Simulation summary

Crystal, Space group, Functional, V/N [Å³/atom]
chalcopyrite BeSnAs2, I-42d, HSE, 22.1